Simulation summary

crystal	space group	case	theory	remark	result
trigonal ordered Cd0.5Zn0.5S0.5Se0.5	#156	+2% isotropic strain within the (0001) plane	PBEsol+U	-	strain energy per atom 5.439 meV atom⁻¹; mean in-plane stress (negative in compression) 1.884 GPa
tetragonal MgSn5O6 (magnesium tin oxide)	#99	-1.5% isotropic strain within the (001) plane	CHGNet 0.3.0+D3(BJ) (machine-learned potential)	-	strain energy per atom 2.696 meV atom⁻¹; mean in-plane stress (negative in compression) -1.744 GPa
monoclinic HMnO2	#14	+1.5% [100] uniaxial strain	PET-OMat-S (machine-learned potential)	-	strain energy per atom 0.880 meV atom⁻¹; uniaxial stress σ (positive in tension) 2.193 GPa
hexagonal Zr5Sn3Se (zirconium tin selenide)	#193	under biaxial strain of +1.6% in the (0001) plane, other dimensions fixed	PET-OMAD-S (machine-learned potential)	-	strain energy per atom 9.114 meV atom⁻¹; mean in-plane stress (negative in compression) 4.191 GPa
beta-sodium disulfide	-	under biaxial strain of +1% in the (0001) plane, other dimensions fixed	GGA-PBE	-	strain energy per atom 1.016 meV atom⁻¹; mean in-plane stress (negative in compression) 0.697 GPa
monoclinic LaYTa2O8 (lanthanum yttrium tantalum oxide)	#3	+2.4% isotropic strain within the (001) plane	SevenNet-l3i5 (machine-learned potential)	-	strain energy per atom 8.636 meV atom⁻¹; mean in-plane stress (negative in compression) 4.129 GPa
orthorhombic TaTiSiGe	#47	under biaxial strain of -3% in the (010) plane, other dimensions fixed	MACE-MPA-0 (machine-learned potential)	-	strain energy per atom 45.59 meV atom⁻¹; mean in-plane stress (negative in compression) -16.60 GPa
orthorhombic SnSi2O6	#21	+2.4% [010] uniaxial strain	GGA-PBEsol	-	strain energy per atom 1.426 meV atom⁻¹; uniaxial stress σ (positive in tension) 1.269 GPa
monoclinic RuPdNi2Ge4 (ruthenium palladium nickel germanide)	#6	under biaxial strain of +2.25% in the (100) plane, other dimensions fixed	MACE-MPA-0 (machine-learned potential)	-	strain energy per atom 11.44 meV atom⁻¹; mean in-plane stress (negative in compression) 5.172 GPa
orthorhombic ordered InTe0.25Se0.5S0.25	#42	-1% isotropic strain within the (001) plane	PET-OMAD-S (machine-learned potential)	-	strain energy per atom 1.132 meV atom⁻¹; mean in-plane stress (negative in compression) -0.670 GPa
monoclinic Mg5ZnO6 (magnesium zinc oxide)	#12	-3.6% [100] uniaxial strain	CHGNet 0.3.0 (machine-learned potential)	-	strain energy per atom 7.694 meV atom⁻¹; uniaxial stress σ (positive in tension) -7.583 GPa
monoclinic Co3Ni2Si10 (cobalt nickel silicide)	#12	+1% [010] uniaxial strain	MACE-MPA-0 (machine-learned potential)	-	strain energy per atom 0.768 meV atom⁻¹; uniaxial stress σ (positive in tension) 1.897 GPa
rhombohedral ordered Ga1.5Al0.5O3	#146	-1% isotropic strain within the (0001) plane	PET-OMat-S (machine-learned potential)	-	strain energy per atom 2.835 meV atom⁻¹; mean in-plane stress (negative in compression) -4.668 GPa
19H-SiC	P3m1	-1.2% biaxial strain in the (0001) plane	Vashishta (force field)	-	strain energy per atom 4.354 meV atom⁻¹; mean in-plane stress (negative in compression) -5.779 GPa
orthorhombic TlYOSe	#25	+1.6% isotropic strain within the (010) plane	GGA-PBE	-	strain energy per atom 2.721 meV atom⁻¹; mean in-plane stress (negative in compression) 0.953 GPa
orthorhombic Li-Rh compound LiRh3	#44	-0.8% isotropic strain within the (100) plane	PET-MAD-S 1.6 (machine-learned potential)	-	strain energy per atom 1.722 meV atom⁻¹; mean in-plane stress (negative in compression) -2.627 GPa
WMoSe4	P-6m2	+1.5% biaxial strain in the (0001) plane	GFN1-xTB (tight binding)	-	strain energy per atom 4.768 meV atom⁻¹; mean in-plane stress (negative in compression) 2.540 GPa
CdBrI	-	sheet, +1.6% biaxial strain in its plane	WC	-	strain energy per atom 2.881 meV atom⁻¹; avg. in-plane σ_2D (tension > 0) 0.574 N/m
InGaZnO4	R3m	-0.75% uniaxial strain along [1-100]	GGA-PBE	-	strain energy per atom 0.347 meV atom⁻¹; uniaxial stress σ (positive in tension) -1.111 GPa
rutile germanium dioxide	-	-1.5% [001] uniaxial strain	DFT-LDA	-	strain energy per atom 2.933 meV atom⁻¹; uniaxial stress σ (positive in tension) -6.979 GPa
La2ScAlO6	C2/m	+3% biaxial strain in the (100) plane	MACE-MPA-0 (machine-learned potential)	-	strain energy per atom 22.22 meV atom⁻¹; mean in-plane stress (negative in compression) 9.325 GPa
MnFePt6	P4/mmm	+1.6% biaxial strain in the (100) plane	PET-OMat-S (machine-learned potential)	-	strain energy per atom 5.073 meV atom⁻¹; mean in-plane stress (negative in compression) 3.312 GPa
orthorhombic ordered HfGa0.5Al0.5	#65	+1% isotropic strain within the (010) plane	PET-OMAD-S (machine-learned potential)	-	strain energy per atom 2.515 meV atom⁻¹; mean in-plane stress (negative in compression) 1.916 GPa
tetragonal ordered Sn0.5Ge0.5	#119	+2% [110] uniaxial strain	PET-MAD-S 1.6 (machine-learned potential)	-	strain energy per atom 2.604 meV atom⁻¹; uniaxial stress σ (positive in tension) 1.788 GPa
tetragonal SnS2 (tin disulfide)	#122	-4.5% isotropic strain within the (100) plane	DFT-LDA	-	strain energy per atom 17.97 meV atom⁻¹; mean in-plane stress (negative in compression) -2.651 GPa
monoclinic ordered YSc0.5In0.5N2	#10	-0.5% isotropic strain within the (010) plane	GGA-PBEsol	-	strain energy per atom 0.834 meV atom⁻¹; mean in-plane stress (negative in compression) -1.899 GPa
Ti2PtPdSi4	Pm	-2.4% biaxial strain in the (100) plane	MACE-MPA-0 (machine-learned potential)	doubtful: it relaxed to a cell whose proportions differ from the given one's by over 8%	strain energy per atom 0.549 meV atom⁻¹; mean in-plane stress (negative in compression) 1.520 GPa
rhombohedral ordered In0.8Ga0.2P0.6Sb0.4	#160	-0.75% isotropic strain within the (0001) plane	GGA-PBEsol	-	strain energy per atom 1.120 meV atom⁻¹; mean in-plane stress (negative in compression) -0.826 GPa
trigonal Te	P3121	-4.5% uniaxial strain along [1-100]	PBEsol+D4	-	strain energy per atom 7.656 meV atom⁻¹; uniaxial stress σ (positive in tension) -1.763 GPa
monoclinic Hf4Zr2NbN7 (hafnium zirconium niobium nitride)	#12	uniaxial ε_[001] = +3%, ε_⊥ = 0	MACE-MPA-0 (machine-learned potential)	-	strain energy per atom 12.87 meV atom⁻¹; uniaxial stress σ (positive in tension) 11.25 GPa
Ti7NiSi8	Cm	-4.5% biaxial strain in the (001) plane, other dimensions held	SevenNet-l3i5 (machine-learned potential)	-	strain energy per atom 73.49 meV atom⁻¹; mean in-plane stress (negative in compression) -19.71 GPa
tetragonal GaIn2PAs2	#115	under biaxial strain of +2% in the (001) plane, other dimensions fixed	GGA-PBEsol	-	strain energy per atom 7.989 meV atom⁻¹; mean in-plane stress (negative in compression) 2.507 GPa